rev-vdW-DF2//r2SCAN+rVV10 run on bare TiSi2 (C54) (001), reaction Ru(acac)2(CO)2 → Ru(acac)(CO)2* + acac* (with further changes of bonds; Ru(acac)2(CO)2 = bis(acetylacetonato)dicarbonylruthenium), cell footprint 1.57 nm² (remark: r2SCAN+rVV10 missed its lab check on barriers; a higher saddle may lie on the way; crowded by its periodic images; its electronic state is in doubt; other bonds change too; the slab has a lower form) finished: E_TS − E(separated reactants) = -3.10 eV
optB88-vdW//r2SCAN+rVV10 run on a-SiO2 (4.1 OH/nm²), reaction O-H* + Ru(EtCp)2 → O-Ru(EtCp)* + EtCpH (Ru(EtCp)2 = bis(ethylcyclopentadienyl)ruthenium) at a full inhibitor layer of tris(dimethylamino)(methyl)silane (bound by SiMe(NMe2)3 + H* → SiC5H15N2* + C2H7N; 1.4 per nm²), cell footprint 1.45 nm² (remark: not checked against measurements; one patch of a glass that a learned potential made; the slab has a lower form) finished: E_TS − E(separated reactants) = 1.25 eV, activation energy from the adsorbed state = 2.42 eV, reaction energy with the products still adsorbed, referenced to the separated reactants = 0.27 eV, reaction energy to the fully separated products, referenced to the separated reactants = 1.93 eV
r2SCAN on r2SCAN+rVV10 geometries run on HfO2 in the amorphous state, reaction Hf-O + NH3 → Hf-NH2 + H-O of one molecule with one Hf-O bond, lowest value found among bonds of this type (remark: barely checked against measurements; a learned potential made the glass; probably about 0.2 eV too low, to judge by coupled cluster on molecules; the search is unsure in glasses with a metal; the attacked bond doesn't fully break) finished: transition-state energy relative to the gas-phase molecule and pristine glass = 0.39 eV
rev-vdW-DF2//r2SCAN+rVV10 run on clean tungsten (110) surface, reaction Hf(NEtMe)4 → C12H31HfN4* + H* (by C-H scission; Hf(NEtMe)4 = tetrakis(ethylmethylamido)hafnium) at a full inhibitor layer of trimethoxy(propyl)silane (bound by Si(nPr)(OMe)3 → SiC5H13O2* + CH2O* + ½ H2; 2.0 per nm²), cell footprint 1.48 nm² (remark: not checked against measurements; an unconfirmed saddle; the inhibitors move aside, over an unknown barrier) finished: E_TS − E(separated reactants) = 0.77 eV, activation energy from the adsorbed state = 1.63 eV, inhibitor-induced shift in transition-state energy (inhibited minus uninhibited surface, each at its best site) = 3.59 eV
r2SCAN+rVV10 run on clean ruthenium (0001) surface, reaction Hf(NMe2)4 → C8H23HfN4* + H* (by C-H scission; Hf(NMe2)4 = tetrakis(dimethylamido)hafnium) at a full inhibitor layer of pyridine (bound by pyridine → pyridine*; 2.5 per nm²), less one molecule per cell,, cell footprint 1.57 nm² (remark: not checked against measurements; other bonds change too; the inhibitors move aside, over an unknown barrier) finished: E_TS − E(separated reactants) = -1.17 eV, activation energy from the adsorbed state = 0.11 eV, inhibitor-induced shift in transition-state energy (inhibited minus uninhibited surface, each at its best site) = 2.40 eV, reaction energy with the products still adsorbed, referenced to the separated reactants = -1.67 eV
HSE06-D3(BJ)//r2SCAN+rVV10 run on amorphous Si3N4 with 4.3 NH2 and 4.3 NH per nm², reaction [C11H19O2]* + Hf(NMe2)4 → NMe2* + [C11H19O2]Hf(NMe2)3 (Hf(NMe2)4 = tetrakis(dimethylamido)hafnium) at a full inhibitor layer of 2,2,6,6-tetramethyl-3,5-heptanedione (enol) (bound by Hthd + NH2* → C11H19O2* + NH3; 1.7 per nm²), less one molecule per cell,, 1.16 nm² cell (remark: not checked against measurements; from a constrained structure, not a true saddle; its edge-sharing tetrahedra may be unusually reactive; one patch of a glass that a learned potential made; other bonds change too; the reference layer relaxed to a lower form; the slab has a lower form) finished: E_TS − E(separated reactants) = 4.37 eV, activation energy from the adsorbed state = 5.51 eV
optB88-vdW//r2SCAN+rVV10 run on clean copper (111) surface, reaction [CH3S]* + Ru(tmm)(CO)3 → [CH3S]Ru(tmm)(CO)2* + CO (Ru(tmm)(CO)3 = tricarbonyl(trimethylenemethane)ruthenium) at a full inhibitor layer of methanethiol (bound by MeSH → CH3S* + ½ H2; 6.1 per nm²), cell footprint 1.48 nm² (remark: not checked against measurements; an unconfirmed saddle) finished: E_TS − E(separated reactants) = 1.30 eV, activation energy from the adsorbed state = 1.97 eV
optB88-vdW//r2SCAN+rVV10 run on clean (100)-oriented TiN surface, reaction [C6H5N]H* + MoCp2H2 → [C6H5N]MoH(C5H5)2* + H2 (MoCp2H2 = bis(cyclopentadienyl)dihydridomolybdenum) at a full inhibitor layer of aniline (bound by aniline → C6H6N* + ½ H2; 4.5 per nm²), less one molecule per cell,, cell footprint 1.78 nm² (remark: not checked against measurements; a higher saddle may lie on the way; a spectator ligand has slipped on or left its metal; an unconfirmed saddle) finished: E_TS − E(separated reactants) = 2.94 eV, activation energy from the adsorbed state = 3.65 eV
r2SCAN+rVV10 run on amorphous hydrogenated silicon carbonitride (a-SiCN:H) containing 39 at.% hydrogen (Si36N22C28H54 model), reaction Si-H + NH3 → Si-NH2 + H2 of one molecule with one Si-H bond, one representative scissile bond of 1.49 Å, first coordination shells: 2 H and 2 C around the attacked Si, 1 Si around the leaving H (remark: barely checked against measurements; the glass is a bond-switching model; probably about 0.2 eV too low, to judge by coupled cluster on molecules; includes a lasting rearrangement of the glass) finished: transition-state energy relative to the gas-phase molecule and pristine glass = 1.76 eV
rev-vdW-DF2 on r2SCAN+rVV10 geometries run on amorphous Ta2O5, reaction Ta-O + HF → Ta-F + H-O of one molecule with one Ta-O bond, at one 1.84 Å bond picked as typical, with the attacked Ta bonded to 6 O, and the leaving O to 2 Ta at an angle of 145° to the bond (remark: barely checked against measurements; a learned potential made the glass; other bonds change too; probably about 0.2 eV too low, to judge by coupled cluster on molecules; the search is unsure in glasses with a metal; the attacked bond doesn't fully break; a higher saddle may lie on the way) finished: transition-state energy relative to the gas-phase molecule and pristine glass = 1.42 eV, activation energy E_a from the lowest-energy pre-reaction state at the bond = 1.42 eV
r2SCAN+rVV10 run on hydroxylated monoclinic ZrO2(-111) facet bearing 4.5 bridging OH groups per square nanometer, reaction [C4H8O]H* + HfCl4 → [C4H8O]HfCl3* + HCl at a full inhibitor layer of butanal (bound by butanal + H* → C4H9O*; 3.0 per nm²), cell footprint 1.33 nm² (remark: not checked against measurements; an unconfirmed saddle) finished: E_TS − E(separated reactants) = -1.26 eV, activation energy from the adsorbed state = 0.30 eV
r2SCAN on r2SCAN+rVV10 geometries run on amorphous TiO2, reaction Ti-O + NH3 → Ti-NH2 + H-O of one molecule with one Ti-O bond, at one 1.92 Å bond picked for a low transition state, with the attacked Ti bonded to 5 O, and the leaving O to 3 Ti at angles of 105° and 114° to the bond (remark: barely checked against measurements; a learned potential made the glass; other bonds change too; probably about 0.2 eV too low, to judge by coupled cluster on molecules; the search is unsure in glasses with a metal; the attacked bond doesn't fully break) finished: transition-state energy relative to the gas-phase molecule and pristine glass = 0.92 eV